{"formula": "alpha-quartz SiO2", "case": "Ge_Si-C_Si complex, charge 0, C1 symmetry, local vibrational mode: the highest of 5, in a phonon gap", "xc": "r2SCAN", "remark": "its lab check passed, but had no case like this", "harmonic frequency ω [cm^-1]": 1029}
{"formula": "H-covered Si(110) surface", "case": "band of the bend of GeH bonded to three Si (2 modes per cell) at the reacting site before the step H* + H* → H2(g) (at two bonded surface atoms (Si-H and Ge-H)), cell covering 1.3 square nanometres", "xc": "rev-vdW-DF2", "intensity-weighted average harmonic wavenumber [cm^-1]": 561}
{"formula": "hydroxylated (0001) surface of α-Al2O3 at a bridging OH coverage of 15.3 nm⁻²", "case": "band of the O-H stretch of OH bonded to two Al (the lower in wavenumber of 2 such; one mode per cell) at the reacting site before the step O-H* + SiH2Cl2 → O-SiH2Cl* + HCl, cell covering 1.4 square nanometres", "xc": "r2SCAN+rVV10", "remark": "such values missed their lab check in r2SCAN+rVV10", "harmonic frequency ω [cm^-1]": 3806, "0→1 transition wavenumber (Morse oscillator estimate) [cm^-1]": 3619, "harmonic wavenumber ν̃ of the deuterated analogue (D instead of H) [cm^-1]": 2769}
{"formula": "wurtzite AlN", "sg": "P63mc", "case": "interstitial H next to interstitial N, charge -2, Cs symmetry, local vibrational mode: the highest of 4", "xc": "r2SCAN", "harmonic frequency ω [cm^-1]": 1812, "harmonic mode frequency ω (72-site supercell, Brillouin zone sampled at one point) [cm^-1]": 1811, "harmonic LVM frequency ω after D-for-H substitution at the defect [cm^-1]": 1297}
{"formula": "hydroxylated (-111) surface of monoclinic HfO2 with 2.3 terminal OH/nm² and 2.3 bridging OH/nm²", "case": "band of the wag of CH2 bonded to C and Zn (mixed with the rock of CH3 bonded to C; one mode per cell) at the reacting site after the step O-H* + ZnEt2 → O-ZnEt* + C2H6, cell covering 1.3 square nanometres", "xc": "PBEsol", "remark": "such values missed their lab check in r2SCAN+rVV10; the product may have lower forms", "harmonic frequency ω [cm^-1]": 1142}
{"formula": "gaseous RuO2I", "case": "name: iododioxoruthenium", "xc": "ωB97X-D3(BJ)", "ω_1 (harmonic, 6 modes in ascending order) [cm^-1]": 129, "ω_2 (harmonic, 6 modes in ascending order) [cm^-1]": 140, "ω_3 (harmonic, 6 modes in ascending order) [cm^-1]": 226, "ω_4 (harmonic, 6 modes in ascending order) [cm^-1]": 352, "ω_5 (harmonic, 6 modes in ascending order) [cm^-1]": 1012, "ω_6 (harmonic, 6 modes in ascending order) [cm^-1]": 1084}
{"formula": "(3 NH2 + NH3)/GaN(0001) with one adsorbate atop every surface Ga", "case": "band of the rock of NH2 bonded to Ga (mixed with the rock of NH3 bonded to Ga; wag of NH2 bonded to Ga; the highest in wavenumber of 3 such; one mode per cell), cell covering 1.0 square nanometres", "xc": "rev-vdW-DF2", "remark": "the slab has an unscreened polarization field", "harmonic frequency ω [cm^-1]": 908}
{"formula": "β-Ga2O3", "sg": "C2/m", "case": "Be on Ga's site next to interstitial H, charge 0, at a 4-fold site of Ga, Cs symmetry, local vibrational mode: the highest of 3, mainly a stretch of O-H", "xc": "r2SCAN", "harmonic frequency ω [cm^-1]": 3670, "harmonic LVM frequency ω after D-for-H substitution at the defect [cm^-1]": 2669, "harmonic wavenumber after ¹⁶O → ¹⁸O isotopic substitution of one oxygen atom 0.97 Å from the defect's hydrogen [cm^-1]": 3659}